r2SCAN meta-GGA run on Cu2 Ga1 Zn1 (Pmmn) finished: V/N = 12.8 Å^3/atom
r2SCAN meta-GGA run on Hf3Rh2CuAl3 (P-62m) finished: V/N = 16.6 Å^3/atom